{"compound": "Cu4TiS4", "space_group": "I-42m, no. 121", "system": "(0 0 1) surface plane, 20.9 Å thick layer", "method": "PBEsol", "electron affinity [eV]": 4.70}
{"compound": "GeHfO4", "space_group": "P63mc", "system": "(10-10) surface, 5.2 Å film", "method": "HSE06@PBE", "electron affinity [eV]": 4.08}
{"compound": "Al2S3", "space_group": "R-3c", "system": "Se substituting for S, 1 in 18", "method": "PBE", "a-axis length [Å]": 6.101, "lattice parameter c [Å]": 16.52, "⟨dNN⟩ (dopant site, 4-fold coordination) [Å]": 2.522, "atomic volume change ΔΩ/Ω0 [%]": 1.042}
{"compound": "SnSi2O6", "space_group": "C222, no. 21", "method": "PBEsol", "a-axis length [Å]": 5.217, "cell parameter along the b axis [Å]": 9.553, "lattice parameter c [Å]": 5.874, "crystal density [g/cm3]": 3.073, "average nearest-neighbor distance [Å]": 1.654, "Si–neighbour distance averaged over the 4 closest atoms [Å]": 1.620}
{"compound": "wurtzite GaAs", "space_group": "P6_3mc, no. 186", "system": "(10-10) surface plane, 10.6 Å thick layer", "method": "PBE", "average nearest-neighbor distance [Å]": 2.462, "slab thickness between the outermost nuclei [Å]": 8.763, "minimum distance between any two atoms [Å]": 2.404}
{"compound": "C15 HfV2", "space_group": "Fd-3m", "system": "Ti substituting for V, 1 in 16", "method": "PBE", "energy of substitution [eV]": 0.31}
{"compound": "CuAu-ordered InAlAs2", "system": "neutral antisite As on the Al sublattice (As(Al)), 32-atom supercell at +2% equibiaxial strain parallel to (001), pure elements as reservoirs", "method": "PBE", "ΔEf [eV]": 1.95}
{"compound": "Bi2Sb2Se3Te3", "space_group": "C2/m, no. 12", "method": "PET-MAD-S 1.6+D3(BJ) (machine-learned potential)", "arithmetic mean of the Voigt and Reuss shear moduli [GPa]": 17.94, "polycrystalline Young's modulus (Hill) [GPa]": 45.50, "maximum phonon frequency at Γ (simulation cell) [cm^-1]": 182.5, "ΔE_mix vs. C2/m Sb4Se3Te3 and C2/m Bi4Se3Te3 [meV per atom]": -5.405, "VRH Poisson's ratio": 0.268}
{"compound": "Zr4CN3", "space_group": "Pm-3m, no. 221", "method": "rSCAN", "electronic DOS in a window of about ±0.4 eV centered on the Fermi energy [states/eV per atom]": 0.281}
{"compound": "D023 ZrAl3", "space_group": "I4/mmm, no. 139", "system": "(1 0 0) surface plane, 6.0 Å thick layer", "method": "r2SCAN", "remark": "doubtful: it includes the strain energy of another functional's geometry", "surface energy γ [J/m^2]": 1.83}
{"compound": "TiFeS2", "space_group": "P-3m1", "system": "(10-10) surface, 5.8 Å film", "method": "PBE", "electronic DOS in a window of about ±0.2 eV centered on the Fermi energy [states/eV per atom]": 0.859, "spin polarization around the Fermi energy [%]": -59.35, "largest local spin magnetic moment μ_spin [μB]": 2.539}
{"compound": "NiSi", "system": "slab cut parallel to the (001) plane, thickness ≈ 9 Å, Ir substituted for the outermost Ni", "method": "PBEsol", "average nearest-neighbor distance [Å]": 2.333, "height difference Δz between the highest and lowest atoms [Å]": 7.783, "dNN between a substituted site and the rest of the film [Å]": 2.328}
{"compound": "FeCo3", "space_group": "P2/m", "system": "(001) surface, 8.1 Å film", "method": "PBEsol", "work function [eV]": 5.18}
{"compound": "Sn2GeSeTe2", "space_group": "P3m1", "system": "Bi substituting for Te (6-fold site), 25% Bi", "method": "r2SCAN", "computed energy of the lowest unoccupied state relative to the highest occupied state [eV]": 0.000}
{"compound": "Cd2SeS", "space_group": "P-4m2", "method": "PBE+D3", "computed Eg [eV]": 0.76}
{"compound": "ThOs2Si2", "space_group": "I4/mmm, no. 139", "system": "Ru-on-Os substitution (Ru(Os)), site fraction 1/10", "method": "r2SCAN", "a-axis length [Å]": 4.224, "lattice parameter c [Å]": 9.754, "⟨dNN⟩ (dopant site, 4-fold coordination) [Å]": 2.398, "atomic volume change ΔΩ/Ω0 [%]": -0.081}